DFT results

r2SCAN with hybrid band edges predicts that a film of amorphous Ta0.7Zr0.3O2.35 on Ge (remark: a learned potential made the glass; this method failed its lab check) has a ΔE_c (Ta0.7Zr0.3O2.35 relative to Ge) of 1.791 eV and a ΔE_v (Ge relative to Ta0.7Zr0.3O2.35) of 3.133 eV.
r2SCAN with HSE06 band edges gives NiSi deposited on InP(001) (remark: this method failed a lab check: a barrier's change between two contacts on one III–V crystal; this method failed a lab check: a barrier's change between two nitrides or other such compounds on Si or Ge) a Schottky barrier to the conduction band of 0.39 eV and a Schottky barrier to the valence band of 0.94 eV.
r2SCAN with HSE06 band edges gives MgGa2 on AlGaN2(0001) (remark: this method failed its lab check) a Schottky barrier to the conduction band of 1.93 eV and a Schottky barrier to the valence band of 2.26 eV.
r2SCAN with HSE06 band edges predicts that NiAs2 deposited on AlGaN2(000-1) (remark: this method failed its lab check) has a Schottky barrier to the conduction band of 2.05 eV and a Schottky barrier to the valence band of 2.14 eV.